Computed values

Formula & System & Theory & Remark & Result \\
\hline
β-Si$_{3}$N$_{4}$ (0001) surface with NH$_{2}$ and NH densities of 6.0 and 6.0 nm⁻², respectively & reaction N-H* + N-Hf(NH2)3* → (N)2Hf(NH2)2* + NH3 (condensation; following N-H* + HfCl4 → N-HfCl3* + HCl and then N-HfCl3* + NH3 → N-HfCl2(NH2)* + HCl and then N-HfCl2(NH2)* + NH3 → N-HfCl(NH2)2* + HCl and then N-HfCl(NH2)2* + NH3 → N-Hf(NH2)3* + HCl; the grafted Hf is bonded to one N and two NH2 of the surface), surface cell area 1.50 nm² & RPBE//r2SCAN+rVV10 & not checked against measurements & forward activation energy 0.28 eV; activation energy of the reverse reaction starting from the adsorbed products 0.73 eV; effective energy barrier including the desorption step (largest climb from any state to any later state) 0.28 eV \\
HCl/InP(110), clean surface & molecular adsorption, coverage 0.68 nm⁻² & RPBE-D3//r2SCAN+rVV10 & the same calculation in r2SCAN+rVV10 missed its lab check; at best metastable, as a reacted form is lower in r2SCAN+rVV10 & ΔE$_{ads}$ (negative means binding) -0.23 eV \\
amorphous In-Ga-Zn oxide (In:Ga:Zn = 1:1:2) & O atom (bonded to 3 In and 1 Zn; 2.89 Å from the defect) at an O vacancy (charge 0; the missing O was bonded to 2 In and 2 Zn; nearest metals Zn at 1.7 Å, In at 1.7 Å, In at 2.3 Å, Zn at 3.0 Å and Ga at 3.5 Å) & HSE06 on r2SCAN geometries & such values missed their lab check; a learned potential made the glass; the structure isn't a minimum in HSE06 & oxygen-17 quadrupolar coupling C_Q 1.42 MHz \\
monolayer MoS$_{2}$ with an adsorbed Ti_5 cluster & putative global minimum, unreacted with the surface & DFT-PBEsol & the same calculation in r2SCAN+rVV10 missed its lab check; rests on an intact structure that is metastable against reacting with the surface & −E$_{form}$ per atom of the adsorbed cluster, relative to isolated adatoms (positive = stable) 1.48 eV; E_(N−1) + E$_{1}$ − E$_{N}$ (adsorbed clusters and isolated adatom) 1.97 eV; formation energy per atom relative to the bulk metal 1.31 eV; average binding energy per atom of the supported cluster, free-atom reference (positive = bound) 4.52 eV; fragmentation energy into adsorbed clusters of 3 and 2 atoms 1.43 eV \\
amorphous Ga2O3 & O vacancy holding two H (charge +1; as one H on metal and a hydroxyl; the missing O was bonded to 3 Ga; nearest metals Ga at 2.0 Å, Ga at 2.2 Å, Ga at 2.6 Å, Ga at 2.7 Å and Ga at 2.9 Å) & DFT-HSE06 & not checked against measurements; a learned potential made the glass & energy relative to the average of the two neighboring charge states (positive if this form is never stable) 0.81 eV \\
gaseous tBu & name: tert-butyl radical & ωB97M-V//ωB97X-D3(BJ) & not checked against measurements & first vertical ionization energy 7.01 eV \\
initially bare amorphous InGaZnO4, after replacing 0.9 O per nm² by 2 F each & 1.16 nm² cell & r2SCAN+rVV10 & one patch of a glass that a learned potential made & modification-induced vacuum level shift, measured against the potential deep inside the slab -0.39 eV \\
amorphous In-Ga-Zn oxide (In:Ga:Zn = 3:2:1) & O atom (bonded to 2 In and 2 Ga; 3.37 Å from the defect) at an O vacancy holding one H (charge -1; as H on metal; the missing O was bonded to 2 In and 1 Zn; nearest metals In at 2.0 Å, Zn at 2.3 Å, In at 2.5 Å, Ga at 2.8 Å and Ga at 3.4 Å) & LAK on r2SCAN geometries & such values missed their lab check; a learned potential made the glass; it may ionize in a larger cell; metals trap two of the electrons, and in HSE06 such forms are almost never as stable as charge +1 & oxygen-17 quadrupolar coupling C_Q -2.84 MHz \\
gaseous TiOBr2 & name: dibromooxotitanium & ωB97M-V//ωB97X-D3(BJ) & - & titanium 3d content of the orbital containing the added electron in the relaxed negative ion 80 %; titanium 4s content of the orbital containing the added electron in the relaxed negative ion 13 %; rms radius of the added electron's orbital at the anion equilibrium geometry 1.3 Å \\
SiH$_{3}$SiHSiH$_{3}$ adsorbed on Ru/Si-terminated CsCl-type RuSi(110) & - & optB88-vdW//rev-vdW-DF2 & the same calculation in rev-vdW-DF2 missed its lab check; a bond is so stretched that an adsorbate may be little more than its pieces; some starts fell apart, so it may be short-lived & formation energy relative to SiH$_{4}$(g) and H$_{2}$(g) -2.60 eV \\
amorphous SiN:H network in which H makes up 20% of the atoms (Si$_{44}$N$_{62}$H$_{26}$ cell) & one Ar atom, at the bottleneck of one cell, in a ring of 9 Si and 9 N atoms, centered 1.69 Å from the nearest atom of the unperturbed glass, shortest contact Ar–H 2.23 Å & r2SCAN on r2SCAN+rVV10 geometries & not checked against measurements; the glass is a bond-switching model & overall permeation barrier along the optimal minimum-energy path (MEP) through the glass, referenced to the isolated gas species 1.81 eV; E$_{TS}$ − E$_{min}$ for diffusion (TS: highest point of the easiest path through the glass, min: lowest-energy site) 1.90 eV \\
Al,Gd-codoped t-HfO$_{2}$ (P42/nmc) with 3.12% Al and 3.12% Gd on the cation sublattice and 1.56% of O sites vacant for charge compensation & zero pressure, one Hf$_{30}$AlGdO$_{63}$ SQS & r2SCAN+rVV10 & not checked against measurements; the tetragonal cell is distorted, and is tetragonal only on average & average high-frequency dielectric constant ε$_{∞}$ 4.65 \\
a-HfO$_{2}$ (6.7 OH/nm²) & reaction O-H* + HfCp2Me2 → O-Hf(C5H5)2Me* + CH4 (HfCp2Me2 = bis(cyclopentadienyl)dimethylhafnium) at a full inhibitor layer of acetic acid (bound by AcOH + OH* → C2H3O2* + H2O; 6.7 per nm²), less one molecule per cell,, 1.19 nm² surface unit cell & rev-vdW-DF2//r2SCAN+rVV10 & not checked against measurements; a surface atom is drawn up, over an unknown barrier; one patch of a glass that a learned potential made & reaction energy to the adsorbed products, relative to the separated reactants -1.44 eV; net reaction energy with reactants and products at infinite separation -1.22 eV \\
transition state of the gas-phase abstraction Ir(MeCp)(chd) + OH → Ir(cyclo[C(CH2)CHCHCHCH])(chd) + H2O & doublet path; chd: 1,3-cyclohexadiene & ωB97X-D3(BJ) & - & r_C–H (breaking bond) 1.16 Å; C–H Mayer BO (bond being broken) 0.78; r_O–H (forming bond) 1.48 Å; MBO of the forming O–H bond 0.26 \\
HfCp(NMe2)3 adsorbed on Si(111), with one CH3 on each top Si atom & molecular adsorption, coverage 0.87 nm⁻² & r2SCAN+rVV10 & not checked against measurements & ΔE$_{ads}$ (negative means binding) -0.57 eV \\
Si2H6 adsorbed on Mo(110) precovered with 3.6 Br per nm² & 1.12 nm² cell & rev-vdW-DF2 & it may split as it lands & net charge of the adsorbed species by Bader analysis -0.54 e; work function change upon adsorption, ΔΦ 0.20 eV; highest adsorbate normal-mode frequency (harmonic approximation) 2146 cm-1 \\